DFT results

crystal & space group & system & functional & remark & result \\
\hline
TaTiN & P3m1 & - & Ziman's formula (on r2SCAN's electron-phonon coupling, with PBEsol's spin-orbit correction) & - & rise of the phonon-limited resistivity with temperature at 300 K 0.437 % per K \\
Nd$_2$KS$_3$ & P6$_3$/mmc & - & r2SCAN & - & contrast of the reflectance between polarisations at 633 nm 33 points; mean ε2 of the transitions between bands from 800 to 2500 nm 1.2; mean absorption of a small sphere in water from 700 to 1350 nm 17.2 μm² per μm³; mean absorption of a small sphere in water from 400 to 700 nm 11.1 μm² per μm³ \\
RbLiSe & P4/nmm & - & r2SCAN+rVV10 & - & shear modulus 14 GPa; Young's modulus 36 GPa \\
orthorhombic Cu4HoNi(201) surface & Cmmm & no spin & r2SCAN & - & work function 4.12 eV \\
In$_2$TeO$_6$ (indium tellurate) & P321 & - & r2SCAN & - & lattice thermal conductivity along a at 300 K by the Boltzmann equation in r2SCAN 8.16 W/(m K); lattice thermal conductivity along b at 300 K by the Boltzmann equation in r2SCAN 8.16 W/(m K); lattice thermal conductivity along c at 300 K by the Boltzmann equation in r2SCAN 8.53 W/(m K); free path beyond which half of the heat is carried at 300 K by the Boltzmann equation in r2SCAN 96.0 nm; mean lattice thermal conductivity with one isotope of each element at 300 K by the Boltzmann equation in r2SCAN 8.34 W/(m K); share of the heat-carrying phonons' scattering that is by four-phonon collisions at 300 K by the Boltzmann equation in r2SCAN 3.0 % \\
Ag$_3$Mg$_3$Sc$_2$ & P4/mmm & - & r2SCAN & - & net magnetic moment 0.00 μB per atom \\
ordered ZnTe$_{0.75}$S$_{0.25}$ & Pmn2$_1$ & - & r2SCAN & - & shear modulus 27 GPa; Young's modulus 70 GPa \\
KZnSb & P-6m2 & - & r2SCAN & - & density 3.97 g/cm³; energy above competing phases 12 meV/atom; cohesive energy 2.13 eV/atom \\
Cd$_8$Pt$_4$Na & I4/mmm & - & r2SCAN & - & volume 19.9 Å³ per atom \\
InHgCuTe$_3$ & C222$_1$ & (011) face & r2SCAN & - & surface energy 0.28 J/m² \\
HgSn2Bi2 & I4/mmm & - & r2SCAN+rVV10, with independent particles & - & film's extinction coefficient k at 193 nm 1.90; film's refractive index n at 193 nm 0.44 \\
FeN3O3Cl & P63mc & - & r2SCAN+U+rVV10 & - & formation energy -0.14 eV per atom \\
Sn$_2$Ni$_2$NbSc & I-42d & - & r2SCAN+rVV10 & - & calculated least direct gap 0.74 eV \\
HgFe$_2$Sc$_6$ & Immm & (100) face & r2SCAN & - & surface energy 1.23 J/m² \\
MnTmGe & Pnma & - & r2SCAN & - & mean linear thermal expansion at 300 K in the full quasi-harmonic approximation by r2SCAN 12.6 10⁻⁶/K; share of the positive part of the expansion at 300 K that modes with a negative Grüneisen parameter cancel, by r2SCAN 0.00 % \\
Ba7Bi3O2 & I4/mmm & - & r2SCAN, for the best-conducting or the mean polarisation & above a zero of ε1 at 0.98 eV that is too damped to count & energy of the lowest plasmon for the best-conducting or the mean polarisation 7.60 eV \\